We ran TASK on the hydrogen-decorated oxygen vacancy close to the a-Al2O3/bixbyite-In2O3(001) interface (at a depth of 0.1 Å in amorphous Al2O3 from interface 1) (remark: one site in one model; a metastable level in HSE06; the passivant doesn't stay bonded at the defect; the same calculation in HSE06 missed its lab check) and found that its E(+3/+2) − EV in bixbyite In2O3 is 2.08 eV and its E(+2/+1) − EV in bixbyite In2O3 is 1.85 eV.